According to r2SCAN, Zr<sub>5</sub>CuBi<sub>3</sub>(11-20) surface [P6<sub>3</sub>/mcm] (top layer Bi, then Zr, 2 Bi, 2 Zr and Zr<sub>4</sub>Cu<sub>2</sub>) has a work function of 4.0 eV. At the r2SCAN level, the (100) surface of Ba2Ir2InSn3 [Cm] (ending in half a plane of Ba over InSn) shows a work function of 2.7 eV. At the r2SCAN level, YSc<sub>2</sub>(20-1) surface [C2/m] (top layer Y, then 2 Sc) shows a work function of 3.6 eV. At the r2SCAN level, the (110) surface of Ti5CuSb2 [I4/mcm] (ending in 2 Ti over Sb) shows a work function of 3.9 eV. At the r2SCAN level, HfZr<sub>3</sub>Ga<sub>2</sub>(001) surface [Fmm2] (top layer 2 Zr, then Zr) shows a work function of 3.3 eV. According to r2SCAN, Nb<sub>7</sub>Ru<sub>6</sub>B<sub>8</sub>(21-30) surface [P6/m] (top layer Nb (out of Nb<sub>3</sub>B<sub>2</sub>), then Ru, half a plane of Nb<sub>4</sub>B<sub>4</sub>, B, Ru, Ru, Nb<sub>2</sub>B<sub>2</sub> (out of Nb<sub>3</sub>B<sub>2</sub>) and Ru) has a work function of 4.0 eV. According to r2SCAN, ScFe<sub>4</sub>Al(110) surface [F-43m] (top layer 2 Fe, then ScFe<sub>2</sub>Al) has a work function of 3.7 eV. According to r2SCAN, the (20-1) surface of CeCoGa [C2/m] (ending in Ce over Ga) has a work function of 2.5 eV. According to r2SCAN, D024 TiNi<sub>3</sub>(10-11) surface (top layer TiNi, then TiNi<sub>3</sub>) has a work function of 4.6 eV. According to r2SCAN, the (100) face of vasilite (Pd<sub>16</sub>S<sub>7</sub>) (top layer 2 S (out of 3 S), then 2 Pd) has a work function of 5.3 eV. At the r2SCAN level, CaYRh<sub>2</sub>Zn(101) surface [Imm2] (top layer Zn, then Ca) shows a work function of 3.3 eV. At the r²SCAN+rVV10 level, EuUI<sub>6</sub>(110) surface [C2/c] (top layer I, then Eu) shows a work function of 5.1 eV. At the r2SCAN level, Y<sub>3</sub>ScAl<sub>8</sub>(10-11) surface [R3m] (top layer Al, then Y, 3 Al, Y, Al and Sc) shows a work function of 3.6 eV. At the r2SCAN level, Fe<sub>3</sub>Al<sub>13</sub>(10-11) surface [R3c] (top layer 2 Al, then Al) shows a work function of 4.4 eV. At the r2SCAN level, CaCu<sub>3</sub>Ru<sub>4</sub>O<sub>12</sub>(110) surface [Im-3] (top layer 2 O, then O) shows a work function of 4.9 eV. According to r²SCAN+rVV10, the (100) face of Cu<sub>3</sub>O<sub>2</sub>(AsF<sub>6</sub>) [C2/m] (top layer 2 F, then F) has a work function of 6.0 eV. At the r2SCAN level, Ca<sub>3</sub>TaO<sub>6</sub>(11-20) surface [R-3] (top layer O, then 2 Ca) shows a work function of 4.6 eV. At the r2SCAN level, Ba<sub>2</sub>LaFe<sub>3</sub>O<sub>9</sub>(10-11) surface [P-3m1] (top layer Ba, then O) shows a work function of 3.8 eV. At the r2SCAN level, the (001) surface of ZrCr2 [I41/amd] (ending in 2 Cr over Zr) shows a work function of 3.7 eV. According to r²SCAN+rVV10, the (010) surface of TaNiS5 [Cmcm] (ending in S over 4 S) has a work function of 6.2 eV. At the r2SCAN level, LaMg<sub>11</sub>Ag(001) surface [C2/m] (top layer LaMg<sub>2</sub>, then 2 Mg) shows a work function of 3.3 eV. According to r2SCAN, NbFeGe(011) surface [Amm2] (top layer half a plane of Fe, then Ge) has a work function of 4.3 eV. At the r2SCAN level, MgZrZnIn(001) surface [Pmmm] (top layer ZrIn, then MgZn) shows a work function of 4.1 eV. At the r2SCAN level, TaCo<sub>2</sub>B(010) surface [P2<sub>1</sub>/c] (top layer 2 Co, then TaB) shows a work function of 4.3 eV.